Simulation summary

At the GGA-PBEsol level, AgIn₂AsS₂ in I4̄m2, no. 119 (external pressure of 2 GPa) shows a lowest ω_opt(Γ) (< 0 if imaginary) of 32.09 cm⁻¹. According to GGA-PBEsol, intermetallic Zr₃Au₃Cu₂ in P6̄2m, no. 189 has a lowest ω_opt(Γ) (< 0 if imaginary) of 74.66 cm⁻¹. At the optB88-vdW level, ZrSeS4 in P2/m shows a lowest ω_opt(Γ) (< 0 if imaginary) of -34.20 cm⁻¹. At the PET-MAD-S 1.6 (machine-learned potential) level, La4Sc in I4/m (remark: doubtful: it relaxed to a cell whose proportions differ from the given one's by over 8%) shows a lowest ω_opt(Γ) (< 0 if imaginary) of 31.65 cm⁻¹. According to r²SCAN, FrNa₂AsS₄ in I4̄2m, no. 121 ((100)-plane biaxial strain: +0.75%) has a lowest ω_opt(Γ) (< 0 if imaginary) of 42.03 cm⁻¹, a mean clamped-ion dielectric constant of 3.542 and an orientationally averaged refractive index in the long-wavelength limit of 1.882. At the PET-OMat-S (machine-learned potential) level, hafnium nitride (Hf₄N) in Pm3̄m, no. 221 shows a lowest ω_opt(Γ) (< 0 if imaginary) of 105.5 cm⁻¹. According to r2SCAN+D3(BJ), copper vanadium sulfide (Cu₂VS₄) in P4̄2m, no. 111 has a lowest ω_opt(Γ) (< 0 if imaginary) of 81.72 cm⁻¹. At the DFT-LDA level, ordered In₀.₂₅Ga₀.₇₅P₀.₇₅Sb₀.₂₅ in P3m1, no. 156 shows a lowest ω_opt(Γ) (< 0 if imaginary) of 41.30 cm⁻¹. At the GGA-PBEsol level, Ga5PAsSb3 in R3m (on the lattice of In5PAsSb3) shows a lowest ω_opt(Γ) (< 0 if imaginary) of 34.48 cm⁻¹. At the r²SCAN level, scandium selenide (Sc₂Se) in P4/nmm, no. 129 shows a lowest ω_opt(Γ) (< 0 if imaginary) of 94.43 cm⁻¹. According to PET-OMAD-S (machine-learned potential), intermetallic MgZr₂Rh in P4mm, no. 99 has a lowest ω_opt(Γ) (< 0 if imaginary) of 121.9 cm⁻¹. At the PET-OMat-S (machine-learned potential) level, ordered In₀.₂₅Al₀.₂₅Ga₀.₅Sb₀.₇₅As₀.₂₅ in Pm, no. 6 shows a lowest ω_opt(Γ) (< 0 if imaginary) of 23.03 cm⁻¹. According to MACE-MPA-0 (machine-learned potential), yttrium monoaluminate (YAlO₃) in P2₁/m, no. 11 has a lowest ω_opt(Γ) (< 0 if imaginary) of 90.11 cm⁻¹. According to r²SCAN, lead zinc selenide (PbZn₄Se₅) in Imm2, no. 44 has a lowest ω_opt(Γ) (< 0 if imaginary) of 23.05 cm⁻¹, a mean clamped-ion dielectric constant of 7.000 and an orientationally averaged refractive index in the long-wavelength limit of 2.646. At the r²SCAN level, La4Mg3Ga in R-3m shows a lowest ω_opt(Γ) (< 0 if imaginary) of 60.97 cm⁻¹. At the rigid-ion Morse (force field) level, distrontium stannate (Sr₂SnO₄) in Cmce, no. 64 (under biaxial strain of -3% in the (100) plane, other dimensions fixed) (remark: doubtful) shows a lowest ω_opt(Γ) (< 0 if imaginary) of 92.73 cm⁻¹.